Simulation summary

monoclinic Zn6HgCd3S10 (space group Pm) was studied in OFR2 (remark: doubtful: it includes the strain energy of another functional's geometry), where its formation energy per atom equals -0.75 eV atom⁻¹.